{"compound": "monoclinic LiCuIn2Se2S2", "space_group": "C2", "method": "PBEsol", "volume [Å3/atom]": 23.2}